Calculated properties

| Formula | Case | Functional | Remark | Result |
|---|---|---|---|---|
| (2×1)-reconstructed Ge(100) surface with one Ge–OH and one Ge–H per dimer, all Ge–OH on the same side of the row | O atom (in C9H21O3Ti; bonded to C and Ti; one of 3 alike) of the adsorbed product of the step O-H* + Ti(OiPr)4 → O-Ti(OiPr)3* + iPrOH, at a coverage of 0.78/nm² | r²SCAN+rVV10 | the product may have lower forms | d(O–C) 1.42 Å; d(O–Ti) 1.80 Å; z coordinate relative to the highest non-hydrogen atom of the slab without adsorbate 1.3 Å |
| half-monolayer (2×1) phase of O in triply coordinated sites on W(110) | O atom (in C5MoO5; bonded to C; one of 5 alike) of reacted Mo(CO)6 (split into C5MoO5 (on O) and CO (on W)), at a coverage of 0.88/nm² | r²SCAN+rVV10 | other products may be lower | d(O–C) 1.15 Å; z coordinate relative to the highest non-hydrogen atom of the slab without adsorbate 1.9 Å |